{"compound": "bare GaN(10-10)", "system": "ordered monolayer of the sulfonic acid C6H6O3S (R-SO3H → RSO3* + H*, R = phenyl, H* on a surface anion), 4.06 molecules per nm², 2 per cell", "method": "rev-vdW-DF2", "remark": "this kind of calculation missed its lab check; such changes were mostly too negative", "change in work function after coating, taken as the vacuum-level step with band bending neglected [eV]": -1.21}
{"compound": "(111) face of bare gold", "system": "ordered monolayer of the phosphonic acid C12H11O3P (R-PO(OH)2 → RPO3H* + ½ H2, R = biphenyl-4-yl), 3.92 molecules per nm², 2 per cell", "method": "r2SCAN+rVV10 on rev-vdW-DF2 geometries", "remark": "this kind of calculation missed its lab check; such changes were mostly too negative; without the herringbone reconstruction", "work function change upon coating [eV]": -0.78}
{"compound": "unfunctionalized AlN(10-10)", "system": "ordered monolayer of the thiol C4H10S (R-SH → RS* + H*, R = butyl, H* on a surface anion), 3.24 molecules per nm², 1 per cell", "method": "optB88-vdW on rev-vdW-DF2 geometries", "remark": "this kind of calculation missed its lab check; such changes were mostly too negative", "change in work function after coating, taken as the vacuum-level step with band bending neglected [eV]": -0.92}
{"compound": "bare RuAl(110)", "system": "ordered monolayer of the amine C12H27N (R-NH2 → RNH2*, R = dodecyl), 3.19 molecules per nm², 2 per cell", "method": "rev-vdW-DF2", "remark": "this kind of calculation missed its lab check; r2SCAN+rVV10's magnetism here may be an artefact; such changes were mostly too negative", "work function change upon coating [eV]": -2.32}